Task: estimate the r²SCAN result for palladium replacing platinum in half-Heusler CePtBi (substituted fraction x = 1/8) (remark: doubtful: the cell isn't fully relaxed).
Answer: density of states within about 0.4 eV of the Fermi energy 0.490 states/eV per atom, spin polarization near the Fermi level 87.53 %, total spin magnetic moment of the cell 7.968 μ_B and max. atomic spin moment ms 0.971 μ_B

Q: What does PBEsol give for the (110) face of Fe-Ir compound Fe5Ir4 in I4/mmm, #139 (slab thickness = 11.0 Å)?
A: The theoretical bandgap is 0.00 eV.

Task: estimate the PBEsol+DMFT result for V substituting for Cu in CuPN2 in I-42d (1 in 8).
Answer: highest long-lived on-site d-electron moment in the paramagnetic (PM) phase 3.625 μ_B and maximum equal-time d-shell moment 3.712 μ_B

Task: estimate the HSE06 result for arsenic replacing oxygen in pyrite-type SnO2 (substituted fraction x = 1/16) (remark: doubtful: it includes the strain energy of another functional's geometry).
Answer: substitution energy E_sub 7.06 eV

Task: estimate the r2SCAN+D3(BJ) result for the aluminum sulfide Al2S3 in Cmc21, #36.
Answer: cell parameter a 3.587 angstrom, unit cell dimension b 18.54 angstrom, length of lattice vector c 5.847 angstrom, calculated density 2.565 g/cm³, mean nearest-neighbor separation 2.258 angstrom and avg. distance from S to its 3 NNs 2.346 angstrom
Measurements on Al2S3 (hexagonal, P63mc) find a density of 2.37 g/cm³.

Q: What does PBEsol give for the (101) face of iron silicide Fe8Si in I4/mmm, #139 (slab thickness = 6.2 Å)?
A: The mean nearest-neighbor separation is 2.388 angstrom, the film thickness t from the outermost nuclear positions is 5.517 angstrom and the smallest interatomic separation is 2.367 angstrom.

Task: estimate the r2SCAN+rVV10 result for BiSbV2O8 in I-4, #82.
Answer: harmonic average of the effective mass of holes over crystal directions 1.219 m₀

Q: What does WC give for Ni substituting for Pt (site 1 of 4) in V2Pt9Ga in P4/mmm (11.1% Ni)?
A: The density of states within about 0.4 eV of the Fermi energy is 0.893 states/eV per atom, the spin polarization near the Fermi level is 50.48 %, the total spin magnetic moment of the cell is 2.03 μ_B and the max. atomic spin moment ms is 1.282 μ_B.